Simulation summary

InGaZnO₄ (amorphous, low density, 4.75 g/cm³), O atom (neighbours Ga at 1.83 Å (which has 4 O), Zn at 1.94 Å (4 O), In at 2.06 Å (4 O); 2.85 Å from the defect) at an O vacancy (charge +1; the missing O was bonded to 1 In, 1 Ga and 1 Zn; nearest metals In at 1.7 Å, Zn at 1.9 Å, Ga at 2.7 Å, Zn at 2.9 Å and Zn at 3.6 Å) by LAK on r²SCAN geometries (remark: a learned potential made the glass; this form is never the stable one in HSE06) → s contribution to the local spin moment in the PAW sphere 0.005 electrons, spin-up minus spin-down p occupancy of the atom's PAW sphere 0.044 electrons